We ran rev-vdW-DF2 on H₂ on RuAl(100) with Al termination and an O precoverage of 22.3 per nm² (simulation cell of 1.07 nm² in the surface plane) (remark: this method missed its lab check on clean surfaces; the surface itself rearranges; may include a further rebuilding of the surface) and found that its adsorption energy, with more negative values meaning stronger binding is -0.06 eV and its adsorption energy difference from the bare surface (positive if weaker) is -0.01 eV.
We ran HSE06 on r²SCAN geometries on a metal with a share of the trapped electrons at an O vacancy holding one H (charge -1; with two electrons trapped on metals) in amorphous Ga-Zn-O with Ga:Zn = 2:1 (remark: such values missed their lab check; a learned potential made the glass; some sites may ionize in a larger cell; some sites include a lasting rearrangement of the glass) and found that its mean absolute ⁶⁷Zn quadrupolar coupling constant C_Q over 11 sites where that atom is Zn is 25.8 MHz, its lowest absolute value of C_Q(⁶⁷Zn) across 11 Zn-occupied sites is 13.5 MHz, its ⁶⁷Zn NMR quadrupolar coupling magnitude abs(C_Q), highest of 11 Zn sites is 45.3 MHz, its ⁶⁷Zn NQCC (C_Q) magnitude scatter (1σ, N = 11 Zn sites) is 10.9 MHz, its average magnitude of C_Q(⁷¹Ga) over 40 such Ga sites is 25.8 MHz and its magnitude of the weakest ⁷¹Ga NMR quadrupolar coupling C_Q among 40 such Ga sites is 12.2 MHz.
When N₂O on the α-cristobalite SiO₂(101) facet with 4.9 F atoms per nm² (molecular adsorption, coverage 0.61 nm⁻²) is calculated with RPBE-D3//r²SCAN+rVV10 (remark: not checked against measurements), the Ead (negative values indicate attraction to the surface) is -0.18 eV.
When a Tiᵢ center in cubic Sc₂O₃ (most stable configuration on the diffusion path) is calculated with HSE (remark: not checked against measurements), the relaxation volume at charge +2, Fermi level at the top of the valence band is 11.0 Å^3 and the relaxation volume ΔV_rel of the +2 charge state, Fermi energy at the conduction band edge is 13.6 Å^3.